Relaxed structures from a DFT study of Ti at the Σ9 (114)[1-10] symmetric tilt grain boundary in fcc Ir

They can include metastable forms and reference structures, such as a clean host or a free molecule. Learned potentials proposed many of the starting structures, and made any amorphous part.

A slab (Ir199Ti), relaxed in r2SCAN with the first 36 atoms held:
200
Lattice="10.8752 0 0 5.4376 11.5349 0 0 0 35.73" pbc="T T F"
Ir 2.04 4.224 15.573
Ir 4.759 4.224 15.573
Ir 7.477 4.224 15.573
Ir 10.196 4.224 15.573
Ir 6.118 8.422 16.151
Ir 8.837 8.422 16.151
Ir 11.555 8.422 16.151
Ir 14.274 8.422 16.151
Ir 2.04 1.862 16.715
Ir 4.759 1.862 16.715
Ir 7.477 1.862 16.715
Ir 10.196 1.862 16.715
Ir 4.759 6.303 17.214
Ir 7.477 6.303 17.214
Ir 10.196 6.303 17.214
Ir 12.915 6.303 17.214
Ir 4.759 9.906 17.844
Ir 7.477 9.906 17.844
Ir 10.196 9.906 17.844
Ir 12.915 9.906 17.844
Ir 3.399 4.138 17.882
Ir 6.118 4.138 17.882
Ir 8.837 4.138 17.882
Ir 11.555 4.138 17.882
Ir 0.68 0.536 18.513
Ir 3.399 0.536 18.513
Ir 6.118 0.536 18.513
Ir 8.837 0.536 18.513
Ir 6.118 7.629 19.012
Ir 8.837 7.629 19.012
Ir 11.555 7.629 19.012
Ir 14.274 7.629 19.012
Ir 2.04 2.655 19.575
Ir 4.759 2.655 19.575
Ir 7.477 2.655 19.575
Ir 10.196 2.655 19.575
Ir 3.4 1.841 6.499
Ir 6.118 1.842 6.499
Ir 8.838 1.842 6.499
Ir 11.556 1.841 6.499
Ir 7.478 11.046 7.016
Ir 10.197 11.046 7.016
Ir 12.916 11.046 7.016
Ir 15.635 11.046 7.016
Ir 2.041 4.01 7.608
Ir 4.759 4.01 7.608
Ir 7.478 4.01 7.608
Ir 10.197 4.01 7.608
Ir 6.118 8.861 7.997
Ir 8.837 8.862 7.997
Ir 11.556 8.861 7.997
Ir 14.275 8.861 7.997
Ir 2.04 1.547 8.662
Ir 4.758 1.547 8.662
Ir 7.477 1.547 8.663
Ir 10.196 1.547 8.662
Ir 3.401 6.059 8.78
Ir 6.12 6.059 8.78
Ir 8.838 6.059 8.78
Ir 11.557 6.059 8.78
Ir 7.478 10.555 9.517
Ir 10.197 10.555 9.517
Ir 12.916 10.555 9.517
Ir 15.634 10.555 9.517
Ir 3.399 3.507 9.859
Ir 6.118 3.507 9.859
Ir 8.837 3.507 9.859
Ir 11.556 3.507 9.859
Ir 4.758 7.958 10.163
Ir 7.477 7.958 10.163
Ir 10.195 7.958 10.163
Ir 12.914 7.958 10.163
Ir 0.68 0.902 10.874
Ir 3.4 0.902 10.874
Ir 6.118 0.902 10.874
Ir 8.837 0.902 10.874
Ir 4.758 5.462 11.094
Ir 7.477 5.462 11.094
Ir 10.196 5.462 11.094
Ir 12.915 5.462 11.095
Ir 6.118 9.915 11.723
Ir 8.837 9.915 11.723
Ir 11.556 9.915 11.723
Ir 14.274 9.915 11.723
Ir 2.04 2.855 12.108
Ir 4.759 2.855 12.109
Ir 7.477 2.855 12.109
Ir 10.196 2.855 12.109
Ir 6.118 7.39 12.469
Ir 8.837 7.39 12.469
Ir 11.556 7.39 12.469
Ir 14.275 7.39 12.469
Ir 2.04 0.29 13.168
Ir 4.759 0.29 13.168
Ir 7.478 0.289 13.169
Ir 10.197 0.29 13.167
Ir 3.399 4.8 13.339
Ir 6.118 4.801 13.339
Ir 8.836 4.801 13.339
Ir 11.555 4.8 13.339
Ir 4.759 9.324 14.005
Ir 7.478 9.324 14.005
Ir 10.196 9.324 14.005
Ir 12.915 9.324 14.005
Ir 3.399 2.228 14.401
Ir 6.118 2.228 14.401
Ir 8.837 2.228 14.401
Ir 11.556 2.228 14.401
Ir 4.758 6.699 14.641
Ir 7.477 6.699 14.641
Ir 10.196 6.699 14.641
Ir 12.915 6.699 14.642
Ir 6.117 11.208 15.567
Ir 8.836 11.208 15.567
Ir 11.554 11.209 15.567
Ir 14.274 11.209 15.568
Ir 4.758 5.442 20.152
Ir 7.477 5.441 20.16
Ir 10.196 5.441 20.152
Ir 12.915 5.435 20.157
Ir 6.12 9.987 20.153
Ir 8.835 9.987 20.153
Ir 11.554 9.989 20.154
Ir 14.276 9.989 20.154
Ir 0.684 0.929 21.09
Ir 3.396 0.929 21.09
Ir 6.118 0.933 21.086
Ir 8.838 0.933 21.085
Ir 4.761 7.992 21.325
Ir 7.478 7.996 21.337
Ir 10.194 7.992 21.325
Ir 12.916 7.992 21.324
Ir 3.399 3.549 21.727
Ir 11.557 3.55 21.726
Ir 6.121 3.557 21.714
Ir 8.835 3.556 21.715
Ir 7.477 10.569 22.394
Ir 10.206 10.557 22.364
Ir 12.915 10.565 22.382
Ir 15.624 10.557 22.364
Ir 3.399 6.056 22.555
Ir 6.117 6.054 22.556
Ir 8.84 6.054 22.556
Ir 11.558 6.056 22.555
Ir 2.041 1.622 23.276
Ir 4.754 1.625 23.262
Ir 7.478 1.622 23.262
Ir 10.202 1.625 23.262
Ir 6.122 8.633 23.629
Ir 8.835 8.632 23.629
Ir 11.554 8.627 23.62
Ir 14.278 8.627 23.62
Ir 2.04 4.147 24.007
Ir 7.478 4.143 24
Ir 4.768 4.161 23.987
Ir 10.188 4.161 23.987
Ir 11.553 11.226 24.614
Ir 14.278 11.226 24.614
Ir 6.133 11.236 24.653
Ir 8.823 11.236 24.652
Ir 4.763 6.676 24.849
Ir 7.479 6.656 24.841
Ir 10.195 6.676 24.849
Ir 12.916 6.67 24.85
Ir 3.388 2.172 25.595
Ir 6.111 2.181 25.565
Ir 8.844 2.182 25.564
Ir 11.568 2.173 25.595
Ir 4.771 9.283 25.879
Ir 7.479 9.305 25.899
Ir 10.186 9.283 25.88
Ir 12.916 9.278 25.867
Ir 3.407 4.795 26.199
Ir 6.12 4.78 26.2
Ir 8.839 4.78 26.2
Ir 11.551 4.795 26.199
Ir 4.764 0.264 26.934
Ir 10.195 0.265 26.935
Ti 2.041 0.338 27.042
Ir 7.479 0.29 26.96
Ir 6.123 7.297 27.058
Ir 8.834 7.296 27.057
Ir 11.554 7.322 27.065
Ir 14.278 7.322 27.065
Ir 4.746 3.094 27.727
Ir 7.479 3.077 27.72
Ir 10.212 3.093 27.727
Ir 2.041 3.16 27.738
Ir 6.104 9.748 28.135
Ir 8.854 9.749 28.135
Ir 11.559 9.776 28.123
Ir 14.275 9.776 28.123
Ir 3.414 5.292 28.717
Ir 6.126 5.265 28.701
Ir 8.833 5.266 28.7
Ir 11.545 5.292 28.717
Ir 4.76 7.584 29.234
Ir 7.479 7.627 29.227
Ir 10.199 7.584 29.234
Ir 12.917 7.582 29.233

A slab (Ir199Ti), relaxed in r2SCAN with the first 36 atoms held:
200
Lattice="10.8752 0 0 5.4376 11.5349 0 0 0 35.73" pbc="T T F"
Ir 2.04 4.224 15.573
Ir 4.759 4.224 15.573
Ir 7.477 4.224 15.573
Ir 10.196 4.224 15.573
Ir 6.118 8.422 16.151
Ir 8.837 8.422 16.151
Ir 11.555 8.422 16.151
Ir 14.274 8.422 16.151
Ir 2.04 1.862 16.715
Ir 4.759 1.862 16.715
Ir 7.477 1.862 16.715
Ir 10.196 1.862 16.715
Ir 4.759 6.303 17.214
Ir 7.477 6.303 17.214
Ir 10.196 6.303 17.214
Ir 12.915 6.303 17.214
Ir 4.759 9.906 17.844
Ir 7.477 9.906 17.844
Ir 10.196 9.906 17.844
Ir 12.915 9.906 17.844
Ir 3.399 4.138 17.882
Ir 6.118 4.138 17.882
Ir 8.837 4.138 17.882
Ir 11.555 4.138 17.882
Ir 0.68 0.536 18.513
Ir 3.399 0.536 18.513
Ir 6.118 0.536 18.513
Ir 8.837 0.536 18.513
Ir 6.118 7.629 19.012
Ir 8.837 7.629 19.012
Ir 11.555 7.629 19.012
Ir 14.274 7.629 19.012
Ir 2.04 2.655 19.575
Ir 4.759 2.655 19.575
Ir 7.477 2.655 19.575
Ir 10.196 2.655 19.575
Ir 3.4 1.842 6.498
Ir 6.119 1.841 6.498
Ir 8.838 1.842 6.498
Ir 11.556 1.842 6.499
Ir 7.479 11.046 7.015
Ir 10.197 11.046 7.015
Ir 12.916 11.046 7.015
Ir 15.635 11.046 7.015
Ir 2.041 4.01 7.607
Ir 4.76 4.01 7.607
Ir 7.478 4.01 7.607
Ir 10.197 4.01 7.607
Ir 6.119 8.861 7.996
Ir 8.837 8.862 7.997
Ir 11.556 8.862 7.996
Ir 14.275 8.861 7.997
Ir 2.04 1.547 8.662
Ir 4.759 1.547 8.662
Ir 7.477 1.547 8.662
Ir 10.196 1.547 8.662
Ir 3.401 6.059 8.78
Ir 6.12 6.059 8.78
Ir 8.838 6.059 8.78
Ir 11.557 6.059 8.78
Ir 7.478 10.555 9.516
Ir 10.197 10.555 9.516
Ir 12.916 10.555 9.516
Ir 15.635 10.555 9.516
Ir 3.399 3.507 9.858
Ir 6.118 3.507 9.858
Ir 8.837 3.507 9.858
Ir 11.556 3.507 9.858
Ir 4.758 7.958 10.162
Ir 7.477 7.958 10.162
Ir 10.196 7.958 10.162
Ir 12.914 7.958 10.162
Ir 0.681 0.902 10.874
Ir 3.4 0.902 10.873
Ir 6.118 0.902 10.873
Ir 8.837 0.902 10.873
Ir 4.758 5.462 11.094
Ir 7.477 5.462 11.094
Ir 10.196 5.462 11.094
Ir 12.915 5.461 11.094
Ir 6.118 9.915 11.722
Ir 8.837 9.915 11.722
Ir 11.556 9.915 11.723
Ir 14.275 9.915 11.722
Ir 2.04 2.855 12.108
Ir 4.759 2.855 12.108
Ir 7.478 2.855 12.108
Ir 10.196 2.855 12.108
Ir 6.118 7.39 12.468
Ir 8.837 7.39 12.468
Ir 11.556 7.39 12.468
Ir 14.275 7.39 12.468
Ir 2.04 0.29 13.167
Ir 4.759 0.29 13.167
Ir 7.478 0.29 13.167
Ir 10.197 0.29 13.167
Ir 3.399 4.8 13.339
Ir 6.118 4.8 13.339
Ir 8.836 4.8 13.339
Ir 11.555 4.801 13.339
Ir 4.759 9.323 14.004
Ir 7.478 9.323 14.004
Ir 10.197 9.323 14.004
Ir 12.915 9.323 14.005
Ir 3.399 2.228 14.401
Ir 6.118 2.228 14.4
Ir 8.837 2.228 14.401
Ir 11.556 2.228 14.401
Ir 4.758 6.699 14.641
Ir 7.477 6.699 14.641
Ir 10.196 6.699 14.641
Ir 12.915 6.699 14.641
Ir 6.117 11.207 15.565
Ir 8.836 11.207 15.565
Ir 11.555 11.209 15.565
Ir 14.274 11.207 15.566
Ir 4.757 5.437 20.159
Ir 7.478 5.437 20.158
Ir 10.198 5.44 20.164
Ir 12.913 5.44 20.162
Ir 6.118 9.988 20.152
Ir 8.836 9.988 20.152
Ir 11.555 9.985 20.154
Ir 14.274 9.988 20.152
Ir 0.68 0.928 21.08
Ir 3.399 0.928 21.085
Ir 6.118 0.928 21.084
Ir 8.837 0.928 21.085
Ir 4.758 7.995 21.328
Ir 7.479 7.995 21.328
Ir 10.199 7.995 21.329
Ir 12.913 7.994 21.328
Ir 3.401 3.553 21.718
Ir 6.119 3.555 21.721
Ir 8.837 3.553 21.717
Ir 11.557 3.558 21.722
Ir 7.476 10.568 22.389
Ir 10.198 10.565 22.391
Ir 12.913 10.565 22.392
Ir 15.635 10.568 22.39
Ir 3.395 6.054 22.558
Ir 6.119 6.052 22.564
Ir 8.842 6.053 22.559
Ir 11.556 6.06 22.573
Ir 2.037 1.622 23.25
Ir 10.2 1.622 23.25
Ir 4.757 1.62 23.256
Ir 7.48 1.62 23.256
Ir 6.119 8.618 23.617
Ir 8.826 8.608 23.593
Ir 11.556 8.629 23.635
Ir 14.286 8.607 23.593
Ir 2.047 4.147 24.002
Ir 4.758 4.15 23.999
Ir 7.479 4.149 24
Ir 10.19 4.146 24.003
Ir 6.119 11.231 24.645
Ir 8.837 11.225 24.631
Ir 11.556 11.227 24.644
Ir 14.276 11.225 24.63
Ir 4.753 6.676 24.858
Ir 7.485 6.676 24.858
Ir 10.207 6.673 24.866
Ir 12.906 6.673 24.866
Ir 3.39 2.202 25.545
Ir 8.847 2.202 25.544
Ir 6.118 2.196 25.567
Ir 11.556 2.183 25.567
Ir 4.751 9.267 25.852
Ir 7.486 9.267 25.852
Ir 10.217 9.304 25.93
Ir 12.897 9.305 25.93
Ir 11.557 4.74 26.201
Ir 3.397 4.789 26.207
Ir 6.119 4.793 26.202
Ir 8.842 4.79 26.206
Ir 2.058 0.276 26.946
Ir 4.773 0.31 26.914
Ir 7.468 0.311 26.913
Ir 10.183 0.276 26.946
Ir 6.119 7.318 27.066
Ir 8.855 7.323 27.07
Ir 11.556 7.342 27.096
Ir 14.257 7.323 27.07
Ir 2.047 3.082 27.722
Ir 4.757 3.109 27.732
Ir 7.481 3.109 27.732
Ir 10.191 3.082 27.722
Ir 6.12 9.78 28.128
Ir 8.806 9.752 28.139
Ir 14.308 9.752 28.139
Ti 11.557 9.741 28.194
Ir 3.409 5.268 28.707
Ir 6.12 5.272 28.705
Ir 8.832 5.267 28.707
Ir 11.557 5.3 28.705
Ir 4.765 7.62 29.235
Ir 7.474 7.621 29.235
Ir 10.197 7.593 29.26
Ir 12.916 7.594 29.259
